According to PET-MAD-S 1.6 (machine-learned potential), CsCl-type CaPd has a bulk modulus of 63 GPa.
At the PET-OMAD-S+D3(BJ) (machine-learned potential) level, In<sub>3</sub>PAsSb in Imm2 shows a bulk modulus of 57 GPa.
At the PET-OMat-S (machine-learned potential) level, TiCrB in P-62m shows a bulk modulus of 203 GPa.
According to SevenNet-l3i5 (machine-learned potential), Al3As2Sb in Cm has a bulk modulus of 60 GPa.
At the PET-OMAD-S (machine-learned potential) level, HfMoN2 in C2/m shows a bulk modulus of 281 GPa.
According to PET-OMAD-S (machine-learned potential), Cs<sub>2</sub>LiAlI<sub>6</sub> in P4/mmm has a bulk modulus of 14 GPa.
According to PBE+D3(BJ), Hf<sub>3</sub>ZrS<sub>6</sub>Se<sub>2</sub> in Pm has a bulk modulus of 39 GPa.
According to GFN1-xTB (tight binding), Ga<sub>4</sub>P<sub>2</sub>AsSb in R3m has a bulk modulus of 62 GPa.
At the r²SCAN level, B<sub>2</sub>PAs in P-4m2 shows a bulk modulus of 156 GPa.
At the SevenNet-0 (machine-learned potential) level, Ag3Zn3AlSn in Pm shows a bulk modulus of 66 GPa.
According to PET-OMat-S (machine-learned potential), PbZn3SeSTe2 in Cm has a bulk modulus of 36 GPa.
At the MACE-MPA-0 (machine-learned potential) level, Ti6IrAg in Pm-3 shows a bulk modulus of 141 GPa.
At the r²SCAN level, IrP3 in Im-3 (on the lattice of IrAs3) shows a bulk modulus of 73 GPa.
According to PET-MAD-S 1.6 (machine-learned potential), rock-salt PbSe in Fm-3m has a bulk modulus of 48 GPa. As measured, it has a bulk modulus of 48.5 GPa.
At the MACE-MPA-0+D3(BJ) (machine-learned potential) level, Sc<sub>2</sub>Se<sub>3</sub> in R-3m shows a bulk modulus of 34 GPa.
According to PBE, Ge<sub>3</sub>C in Cm has a bulk modulus of 82 GPa.
According to PET-MAD-S 1.6 (machine-learned potential), Ga<sub>4</sub>AlAsSb<sub>4</sub> in Cm has a bulk modulus of 52 GPa.
According to PET-OMat-S (machine-learned potential), Sc<sub>7</sub>InN<sub>8</sub> in R-3m has a bulk modulus of 192 GPa.
At the BLYP level, Ru in Fm-3m shows a bulk modulus of 265 GPa. As measured, Ru (P63/mmc) has a bulk modulus of 316 GPa.
At the PBEsol level, ThVB<sub>4</sub> in Cmmm shows a bulk modulus of 225 GPa.
According to MACE-MPA-0 (machine-learned potential), Ti<sub>2</sub>HfCN<sub>2</sub> in P3m1 has a bulk modulus of 274 GPa.
According to PBEsol, Zr<sub>2</sub>CB in P4/mmm (on the lattice of Zr2CN) has a bulk modulus of 283 GPa.
At the r2SCAN+rVV10 level, HfSSe in P3m1 shows a bulk modulus of 37 GPa.
According to revTPSS, cubic perovskite CsCaBr<sub>3</sub> has a bulk modulus of 20 GPa.